Q: What does DFT (r2SCAN) give for V_O in α-alumina (charge state -2) (remark: such values missed their lab check, which had only other elements)?
A: The initial-state Al 2p binding-energy shift from the perfect crystal (one atom 1.1 Å from the defect's centre) is -2.27 eV, the initial-state Al 2p binding-energy shift from the perfect crystal (one atom 1.8 Å from the defect's centre) is -0.91 eV, the initial-state Al 2p binding-energy shift from the perfect crystal (one atom 1.9 Å from the defect's centre) is -2.18 eV, the initial-state Al 2p binding-energy shift from the perfect crystal (one atom 2.0 Å from the defect's centre) is -2.07 eV and the initial-state Al 2p binding-energy shift from the perfect crystal (one atom 4.4 Å from the defect's centre) is -1.11 eV.